First-principles data

r²SCAN+rVV10 predicts that the reaction Al* + 3 F* + 3 SiH4(g) → Al vacancy + AlH3(g) + 3 SiH3F(g) at a top Al atom (originally bonded to 5 F) on 5-fold site of α-AlF$_3$(01-12) (periodic surface cell, 1.92 nm² in area) (remark: this method missed its lab check on which materials etch) has an energy change of the overall reaction per etched atom of 7.57 eV.

LAK ΔSCF on r²SCAN geometries gives an In atom (with a share of the trapped electrons; neighbours O at 2.13, 2.15, 2.19, 2.22 and 2.46 Å; nearest metal Ga at 2.62 Å; 3.14 Å from the defect) at interstitial H (charge -1; as a hydroxyl; nearest metals Ga at 2.4 Å, Zn at 2.5 Å, In at 2.5 Å, Zn at 3.0 Å and In at 3.0 Å) in amorphous InGaZnO4 of low density (4.75 g/cm³) (remark: not checked against measurements; a learned potential made the glass; it may ionize in a larger cell; metals trap two of the electrons, and in HSE06 such forms are almost never as stable as charge +1; without the cell's charged background, about 0.2 eV higher per unit of positive charge) an In 3d XPS binding energy shift vs. the mean over In atoms in the defect-free film of -0.80 eV.

transition-state theory on HSE06-D3(BJ)//r²SCAN+rVV10 predicts that the reaction SiCl2(g) + Cl* → SiCl3* (insertion in a surface bond) at a surface Si atom on Cl-terminated Si(001)-(2×1) (slab model with a 2.36 nm² lateral cell) (remark: not checked against measurements) has a common logarithm of the rate constant in s⁻¹ for the adsorbed reactant to cross the barrier at 800 °C of 9.9 and a common logarithm of the rate constant in s⁻¹ for the adsorbed reactant to cross the barrier at 1000 °C of 10.1.

DFT (PBEsol) gives Gd/Ta co-substituted Pca2₁ HfO$_2$ (Gd on 12.5% of cation sites, Ta on 12.5% of cation sites) (all stresses relaxed to zero, one SQS model Hf$_{24}$Gd$_4$Ta$_4$O$_{64}$, homogeneous (not domain-wall) switching with polar and spacer layers swapped) (remark: the same calculation in r2SCAN+rVV10 missed its lab check; another path to the same state is lower; real films switch at far lower fields) an E$_c$ (intrinsic, max. path slope, forward) of 11.2 MV/cm and an intrinsic E$_c$ from the steepest slope of the path (backward) of 11.8 MV/cm.

r²SCAN+rVV10//rev-vdW-DF2 predicts that the reaction SiCl* + H* → HCl* + Si* on Ir(111) (remark: the same calculation in rev-vdW-DF2 missed its lab check) has an activation energy relative to the separately adsorbed reactants of 2.12 eV.

DFT (PBEsol) predicts that a kink on the close-packed B-type step (triangular microfacet) on the (111) surface of Cu [Fm-3m] (unreconstructed, from vicinal (13 15 7), kink spacing 8.8 Å, terrace width 7.3 Å, averaged over Cu atoms with coordination number 7 (cutoff 3.03 Å)) has a displacement Δz from the ideal bulk site along the outward normal of the vicinal surface of -0.12 Å, a mean bond strain with respect to the bulk crystal of -1.9 % and a mean energy of the filled d states (E$_F$ set to zero) of -2.44 eV.

RPBE on r²SCAN geometries gives Ag solute in Mo [Im-3m] (remark: the same calculation in r2SCAN missed its lab check on differences between solutes) a Q$_{vac}$ (equilibrium, from the most stable site) of 3.48 eV.

HSE06 on r²SCAN+rVV10 geometries gives baddeleyite-type (P21/c) Hf$_{0.5}$Zr$_{0.5}$O$_2$ with Sc substituting 6.25% of the cations, dopant-compensating vacancies on 1.56% of the O sites and additional uncompensated vacancies on 3.12% of the O sites (stress-free, Hf$_{15}$Zr$_{15}$Sc$_2$O$_{61}$ SQS supercell, one configuration) (remark: not checked against measurements) a theoretical E$_g$ (counting any defect levels) of 1.98 eV.